Calculated properties

Within optB88-vdW//rev-vdW-DF2, splitting of chemisorbed CH₃F into adsorbed CH₃ and a fluorine adatom on Si-terminated CoSi₂(111) (remark: the same calculation in rev-vdW-DF2 missed its lab check; only an estimate, as no saddle converged) is found to have an energy barrier for the surface reaction from the adsorbed initial state of 0.40 eV and a transition-state energy relative to the gas-phase reactant of 0.17 eV.
Within r2SCAN ΔSCF on HSE06 geometries, a Zr atom (bonded to 7 O at 2.03 to 2.26 Å; 5.4 Å from the defect's centre; 6.3 Å into the orthorhombic Hf0.5Zr0.5O2 from the interface) at interstitial H (charge +1; 2.2 Å into the orthorhombic Hf0.5Zr0.5O2 from the interface) in a stack of layer of (100)-oriented o-Hf₀.₅Zr₀.₅O₂ with an amorphous SiO₂ underlayer (remark: atoms' shifts narrowly missed their lab check; one small model of the interface; the alloy is an ordered stand-in) is found to have a core-level Zr 3d binding-energy shift (relative to the mean line inside the orthorhombic Hf0.5Zr0.5O2 without the defect) of 0.14 eV.